crystal & symmetry & case & theory & remark & result \\
\hline
Ca3YAl8 & P3m1 & Na substituting for Ca (next to 12 Al and 4 Ca), 1 in 9 & DFT (PBEsol) & - & substitution energy E$_{sub}$ 1.05 eV \\
VWMo$_{2}$Si$_{8}$ & Cmm2 & - & HSE06 hybrid DFT & doubtful: it includes the strain energy of another functional's geometry & formation enthalpy -0.48 eV/atom \\
MnCo$_{2}$Ge & Fm-3m & Pd dopant on a Ge site, 1 out of 8 & AM05 & doubtful: it includes the strain energy of another functional's geometry & substitution energy E$_{sub}$ 1.64 eV \\
ScMnPt$_{2}$ & I4/mmm & - & DFT (PBEsol) & - & min. optical phonon freq. at Γ (imag. as negative) 97.43 cm^-1 \\
Li3Ag8 & C2/m & - & r2SCAN meta-GGA & - & density of electronic states g(E) within roughly 0.4 eV on either side of the Fermi level 0.266 states/eV per atom \\
Ba$_{2}$CaSeO$_{6}$(110) & Fm-3m & thickness t = 11.5 Å & HISS+SOC & - & calculated energy band gap 4.09 eV \\
Sn$_{3}$Bi$_{12}$S$_{19}$Cl$_{2}$ & Cm & near configuration & DFT-LDA & doubtful: it includes the strain energy of another functional's geometry & energy of the pair relative to the two isolated defects 0.185 eV \\
ordered SnSe$_{1.5}$Te$_{0.5}$ & Pm & free-standing 2D crystal, 1 layer thick & rev-vdW-DF2 & doubtful & conduction band minimum below the vacuum level 5.66 eV \\
BaTa$_{4}$O$_{6}$ & P4/mmm & Zr dopant on a Ba site, 1 out of 4 & vdW-DF2 & doubtful: it includes the strain energy of another functional's geometry & substitution energy E$_{sub}$ 4.59 eV \\
SnGeTe$_{3}$ & - & free-standing 2D crystal & r2SCAN+SOC & - & electron work function 5.01 eV \\
Ta$_{3}$VCr$_{2}$Co$_{2}$ & I4mm & - & DFT (PBEsol) & - & V/N 13.5 A^3/atom \\
Ta$_{2}$Nb$_{2}$AsP$_{7}$ & P1 & - & r2SCAN meta-GGA & - & formation enthalpy -0.73 eV/atom \\